formula, space group, method, result, experimental value
Ti2NbMn3, P4/mmm, r2SCAN meta-GGA, magnetic moment 0.3 Bohr magnetons per atom, -
CaMo6S8, R-3, HSE06 hybrid DFT, computed bandgap energy 0.0 eV, "band gap = 0 eV (Chevrel phase, a metal, no gap)"
NiPd5Se8, F-43m, r2SCAN meta-GGA, "abs. cross section per particle volume (small sphere in water, 400–700 nm) 20 μm²/μm³; abs. cross section per particle volume (small sphere in water, 700–1350 nm) 4.6 μm²/μm³", -
Lu5Ir3, P63/mcm, r2SCAN meta-GGA, average Lu Bader charge 1.47 e; average Ir Bader charge -2.45 e, -
La3Ni4Ge2Si2, Immm, r2SCAN meta-GGA, elastic constant C11 150 GPa; elastic constant C12 69.9 GPa; elastic constant C13 76.1 GPa; elastic constant C22 175 GPa; elastic constant C23 85.0 GPa; elastic constant C33 176 GPa, -
MgCuAu4, C2/m, r2SCAN meta-GGA, maximum ρλ over the transport axes 12.7 ×10⁻¹⁶ Ω m², -
TaSbO4, Pc, r2SCAN + SOC, spin splitting of the valence band 6 meV; valence-band spin-splitting coefficient α 0.15 eV Å; spin-splitting energy ΔE (CB) 52 meV, -
B2 PrHg, -, r2SCAN meta-GGA, interband ε2 at 0.5 eV 26; interband ε2 at 0.75 eV 31; interband ε2 at 1 eV 38; interband ε2 at 1.25 eV 30; interband ε2 at 1.5 eV 21; interband ε2 at 2 eV 17, -
HfSnGe2O7, C2, r2SCAN meta-GGA, per-atom electron population of the occupied Hf(5d) states 1.7; Hf 5d-band center vs. VBM (occupied states) -4.65 eV; per-atom electron population of the occupied Sn(5s) states 1.8; Sn 5s-band center vs. VBM (occupied states) -3.44 eV; per-atom electron population of the occupied Sn(5p) states 0.9; Sn 5p-band center vs. VBM (occupied states) -4.11 eV, -
CeTcIrSi2, I-4m2, r2SCAN meta-GGA, interband ε2 at 3 eV 12; interband ε2 at 5 eV 9.7, -
Ni8Al2As, Immm, r2SCAN meta-GGA, average Bader volume per Ni atom 12.9 Å³; average Bader volume per Al atom 5.4 Å³; average Bader volume per As atom 13.7 Å³, -
Ca2NiPoO6, P21/c, r2SCAN+U, me* (DOS) 0.72 m_e; NC (300 K) 1.5e+19 cm^-3; energy separation to the next conduction band of the same spin 0.55 eV; effective hole mass 1.3 m_e; hole DOS mass mdh 2.3 m_e; 300 K effective density of valence-band states NV 8.9e+19 cm^-3, -
CsCaCrF6, Imma, r2SCAN+U, Vzz(Cs) -1.70 ×10²¹ V/m²; η of the EFG at Cs 0.27; magnitude of e²qQ/h at the Cs site 0.141 MHz; highest zero-field quadrupole resonance frequency of the Cs nuclei 0.030 MHz; Vzz(Ca) 3.37 ×10²¹ V/m²; η of the EFG at Ca 0.46, -
K2CdSeS, P21/m, r2SCAN+rVV10, computed bandgap energy 1.9 eV, -
Y5Te7, C2/m, r2SCAN+rVV10, total DOS at the Fermi energy calculated with SOC 0.23 per eV per atom, -
AuInP2, C2/m, r2SCAN meta-GGA, bare plasma frequency ωpl 4.84 eV; rms band velocity at the Fermi level 9.80 ×10⁵ m/s; resistivity–mean free path product (ρλ) 21.4 ×10⁻¹⁶ Ω m²; minimum unscreened plasma frequency 4.37 eV; largest principal value of ωp 5.36 eV; ρλ along the most favorable axis 18.2 ×10⁻¹⁶ Ω m², -